DFT results

Calculations on spinel zinc cobaltite with r2SCAN+U (remark: the highest of several) yield a wavenumber of the LO mode at the zone centre of 724 cm-1.

Calculations on tetragonal sodium thiophosphate (space group No. 114) with r2SCAN+D3 (remark: the highest of several in any direction) yield a wavenumber of the LO mode at the zone centre of 566 cm-1.

With DFT (LDA), we obtain for Mg3Al2Si3O12 garnet (remark: the highest of several) a wavenumber of the LO mode at the zone centre of 1052 cm-1.

Calculations on rutile MnF2 (space group P42/mnm) with DFT-HSE06 (remark: the highest of several in any direction) yield a wavenumber of the LO mode at the zone centre of 484 cm-1.

With r2SCAN+D3, we obtain for zircon-type lutetium orthovanadate (space group No. 141) (remark: the highest of several in any direction) a wavenumber of the LO mode at the zone centre of 978 cm-1.

Calculations on pyrochlore neodymium zirconate with DFT-r2SCAN (remark: the highest of several) yield a wavenumber of the LO mode at the zone centre of 667 cm-1.

With revPBE, we obtain for SbSeI (antimony selenoiodide) (space group No. 62) (remark: it relaxed far from the starting structure; the highest of several in any direction) a wavenumber of the LO mode at the zone centre of 229 cm-1.

With B3LYP, we obtain for cubic potassium tantalate (remark: the highest of several) a wavenumber of the LO mode at the zone centre of 785 cm-1.

With DFT-PBE, we obtain for Bi2MnTe4 (manganese bismuth telluride) (space group No. 166) (remark: the highest of several in any direction) a wavenumber of the LO mode at the zone centre of 145 cm-1.

Calculations on Co3O4 (space group Fd-3m) with r2SCAN+D4 (remark: the highest of several; with HSE06's ε∞) yield a wavenumber of the LO mode at the zone centre of 715 cm-1.

With DFT-r2SCAN, we obtain for orthorhombic cesium sulfate (remark: the highest of several in any direction) a wavenumber of the LO mode at the zone centre of 1138 cm-1.

Calculations on wulfenite (lead molybdate) (space group No. 88) with HSEsol (remark: the highest of several in any direction) yield a wavenumber of the LO mode at the zone centre of 931 cm-1.

With DFT (LDA), we obtain for ferroelectric sodium nitrite (remark: the highest of several in any direction) a wavenumber of the LO mode at the zone centre of 1405 cm-1.

Calculations on anatase titanium dioxide (space group No. 141) with DFT-PBEsol (remark: the highest of several in any direction) yield a wavenumber of the LO mode at the zone centre of 841 cm-1.

With revPBE, we obtain for scheelite-type calcium molybdate (space group No. 88) (remark: the highest of several in any direction) a wavenumber of the LO mode at the zone centre of 874 cm-1.

Calculations on SrFe12O19 (space group P63/mmc) with RPBE (remark: the highest of several in any direction) yield a wavenumber of the LO mode at the zone centre of 575 cm-1.

With PBEsol+U, on the crystal relaxed again in that, with a U of 3.5 eV on Fe and 6.2 eV on Ni, we obtain for inverse spinel nickel ferrite (space group No. 74) (remark: the highest of several in any direction) a wavenumber of the LO mode at the zone centre of 675 cm-1.

Calculations on Ta3N5 (space group Cmcm) with HSEsol (remark: the highest of several in any direction) yield a wavenumber of the LO mode at the zone centre of 990 cm-1.

Calculations on KNb3O8 (potassium triniobate) (space group No. 63) with r2SCAN0 (remark: the highest of several in any direction) yield a wavenumber of the LO mode at the zone centre of 1050 cm-1.

Calculations on orthorhombic potassium thioantimonate with RPBE (remark: the highest of several in any direction) yield a wavenumber of the LO mode at the zone centre of 367 cm-1.

Calculations on rhombohedral chromium tribromide with DFT-HSE06 (remark: the highest of several in any direction) yield a wavenumber of the LO mode at the zone centre of 318 cm-1.

Calculations on β-triniobium octabromide with DFT-r2SCAN (remark: the highest of several in any direction; with PBEsol+U's ε∞) yield a wavenumber of the LO mode at the zone centre of 299 cm-1.

Calculations on NaCl-type thulium monotelluride (4f electrons in the valence) with RPBE (remark: the same as its TO mode, since it is a metal in this method) yield a wavenumber of the LO mode at the zone centre of 108 cm-1. Experiment gives it a zone-centre LO phonon of 146 cm⁻¹ (IR reflectivity).

With RPBE, we obtain for Sc3CrO6 (space group No. 148) (remark: the highest of several in any direction) a wavenumber of the LO mode at the zone centre of 677 cm-1.

Calculations on bismuthinite (Bi2S3) (space group Pnma) with DFT (LDA) (remark: the highest of several in any direction) yield a wavenumber of the LO mode at the zone centre of 291 cm-1.

Calculations on ZnWO4 (zinc tungstate) (space group No. 13) with revPBE+D3 (remark: the highest of several in any direction) yield a wavenumber of the LO mode at the zone centre of 872 cm-1.

Calculations on cubic strontium titanate (space group No. 221) with r2SCAN+D4 (remark: the highest of several) yield a wavenumber of the LO mode at the zone centre of 779 cm-1.

Calculations on sulvanite (Cu3VS4) with PBE+U (remark: the highest of several) yield a wavenumber of the LO mode at the zone centre of 444 cm-1.

With PBE+D3, we obtain for monoclinic gallium(III) sulfide (remark: the highest of several in any direction) a wavenumber of the LO mode at the zone centre of 417 cm-1. When Ga2S3 (γ, F-43m) is measured, the zone-centre LO phonon is 10.8 THz (298 K, infrared reflectivity).

With r2SCAN+rVV10, we obtain for HgCr2S4 (space group Fd-3m) (remark: the highest of several; with HSE06's ε∞) a wavenumber of the LO mode at the zone centre of 382 cm-1.

With PBE0, we obtain for tetragonal sodium thioantimonate (remark: the highest of several in any direction) a wavenumber of the LO mode at the zone centre of 414 cm-1.

Calculations on 1T-platinum disulfide (space group No. 164) with r2SCAN0 (remark: the highest of several in any direction) yield a wavenumber of the LO mode at the zone centre of 356 cm-1.